Calculated properties

Task: estimate the r²SCAN result for monoclinic ordered AgBS0.5Se1.5 (space group C2) (C2 site ordering, fraction of unlike pairs = 33%).
Answer: calculated energy band gap 2.08 eV

Task: estimate the OFR2 result for Hg2CdTe3 (space group I4/mmm).
Answer: calculated energy band gap 0.00 eV